Simulation summary

HfO2 (Pca21), interstitial H, net spin 1 μB at charge 0 and 0 μB at charge -1, in a metastable form at charge 0 | HISS (remark: one charge is never the lowest (negative U); such values missed their lab check) | emission width at 0 K (electron capture at charge 0): 0.71 eV | emission width at 0 K (hole capture at charge -1): 0.57 eV
quartz (SiO₂) (P3₂21, no. 154), iridium interstitial, net spin 1 μB at charge 0 and 0 μB at charge -1 | r2SCAN (remark: such values missed their lab check) | emission width at 0 K (electron capture at charge 0): 0.52 eV | emission width at 0 K (hole capture at charge -1): 0.53 eV
beta-Ga₂O₃, carbon-for-oxygen substitution, on the O site with 4 Ga neighbours at a mean 2.01 Å, net spin 1 μB at charge -1 and 0 μB at charge -2, in a metastable form at charge -1 | DD-r2SCAN (remark: the host also self-traps holes; such values missed their lab check) | emission width at 0 K (hole capture at charge -2): 0.52 eV
zinc blende SiGe, hydrogen interstitial, an ordered alloy, net spin 0 μB at charge +1 and 1 μB at charge 0, in a metastable form at charge 0 | HSE06 (remark: one charge is never the lowest (negative U); such values missed their lab check) | emission width at 0 K (electron capture at charge +1): 0.07 eV | emission width at 0 K (hole capture at charge 0): 0.10 eV